Calculated properties

C [Fd-3m], Mg on C's site next to interstitial H, net spin 1 μB at charge 0 and 0 μB at charge -1 / HSE06 hybrid DFT / ΔQ (0/-1): 0.38 amu^½ Å / largest single-atom relaxation between charge states 0 and -1: 0.07 angstrom